| compound | symmetry | case | theory | remark | result |
|---|---|---|---|---|---|
| tetragonal AsLaMn | P4/nmm | (100) surface plane, 6.0 Å film | DFT (PBEsol) | - | density of states within about 0.2 eV of the Fermi energy 0.888 states/eV per atom; spin polarization around the Fermi energy -24.38 %; maximum site-projected spin moment 1.542 μB |
| TiVO4 | Cmmm | (010) surface, 12.9 Å film | r2SCAN meta-GGA | - | density of states within about 0.2 eV of the Fermi energy 0.318 states/eV per atom; spin polarization around the Fermi energy 100 %; maximum site-projected spin moment 0.888 μB |
| delta′-Al3Li | - | (111) surface plane, 11.6 Å film | DFT (PBEsol) | doubtful | density of states within about 0.2 eV of the Fermi energy 0.403 states/eV per atom |
| monoclinic GeIrPtSi | P21/m | (010) surface plane, 7.3 Å film | DFT (PBE) | - | density of states within about 0.2 eV of the Fermi energy 0.482 states/eV per atom |
| orthorhombic BNiPd | Pmn21 | (100) surface plane, 4.6 Å film | DFT (PBE) | - | density of states within about 0.2 eV of the Fermi energy 0.585 states/eV per atom |
| rhombohedral Sb | R-3m | - | rSCAN | doubtful | density of states within about 0.2 eV of the Fermi energy 0.069 states/eV per atom |
| C40 NbSi2 | P6222 | - | DFT (PBE) | - | density of states within about 0.2 eV of the Fermi energy 0.391 states/eV per atom |
| Zr2Ti2VN5 | Imm2 | (010) surface, 4.4 Å film | r2SCAN meta-GGA | - | density of states within about 0.2 eV of the Fermi energy 0.509 states/eV per atom; spin polarization around the Fermi energy 4.91 %; maximum site-projected spin moment 1.033 μB |
| C54-Si2Ti | - | (010) surface plane, 8.1 Å film | DFT-LDA | - | density of states within about 0.2 eV of the Fermi energy 0.539 states/eV per atom |
| monoclinic Bi2In2Ni3 | C2/m | (010) surface plane, 10.4 Å film | DFT (PBE) | - | density of states within about 0.2 eV of the Fermi energy 0.576 states/eV per atom |
| MnP-type NiSi | Pnma | (001) surface plane, 8.3 Å film | DFT (PBE) | - | density of states within about 0.2 eV of the Fermi energy 0.478 states/eV per atom |
| trigonal C3Ge3Si2 | P3m1 | (11-20) surface plane, 8.2 Å film | DFT (PBE) | - | density of states within about 0.2 eV of the Fermi energy 0.265 states/eV per atom |
| hexagonal Hf3Sb | P63/mmc | (0001) surface plane, 10.3 Å film | DFT (PBE) | - | density of states within about 0.2 eV of the Fermi energy 0.750 states/eV per atom |
| V2CN | P4/mmm | (110) surface, 8.3 Å film | DFT (PBE) | - | density of states within about 0.2 eV of the Fermi energy 0.809 states/eV per atom |
| hexagonal NiPd | P-6m2 | - | DFT (PBE) | - | density of states within about 0.2 eV of the Fermi energy 2.026 states/eV per atom; ⟨vF⟩ 1.961 10⁵ m/s; spin polarization around the Fermi energy -84.04 %; maximum site-projected spin moment 0.906 μB; G_VRH 50.43 GPa; aggregate Young's modulus Y (VRH) 137.8 GPa |
| L12 TiZn3 | - | - | r2SCAN meta-GGA | - | density of states within about 0.2 eV of the Fermi energy 0.731 states/eV per atom; ⟨vF⟩ 3.791 10⁵ m/s |
| TaNb | Cmme | - | DFT (PBE) | - | density of states within about 0.2 eV of the Fermi energy 1.434 states/eV per atom; ⟨vF⟩ 4.442 10⁵ m/s |
| monoclinic Al2Cu | C2/m | - | PBEsol+D3 | - | density of states within about 0.2 eV of the Fermi energy 0.298 states/eV per atom |
| TiAl | P4/nmm | (100) surface, 8.4 Å film | DFT (PBEsol) | - | density of states within about 0.2 eV of the Fermi energy 0.992 states/eV per atom |
| WC-type NNb | - | (11-20) surface plane, 5.8 Å film | rev-vdW-DF2 | - | density of states within about 0.2 eV of the Fermi energy 0.610 states/eV per atom |
| body-centered cubic Nb | - | (110) surface plane, 14.0 Å film | WC | - | density of states within about 0.2 eV of the Fermi energy 1.418 states/eV per atom |
| monoclinic MnP4Rh | P2/m | (110) surface plane, 4.8 Å film | DFT (PBE) | doubtful | density of states within about 0.2 eV of the Fermi energy 0.277 states/eV per atom |
| hexagonal MoN2Zr | P-6m2 | (11-20) surface plane, 4.4 Å film | DFT-LDA | - | density of states within about 0.2 eV of the Fermi energy 0.751 states/eV per atom |
| cubic CoFe | Pm-3m | (110) surface plane, 6.0 Å film | DFT-LDA | - | density of states within about 0.2 eV of the Fermi energy 0.784 states/eV per atom; spin polarization around the Fermi energy -53.77 %; maximum site-projected spin moment 2.800 μB |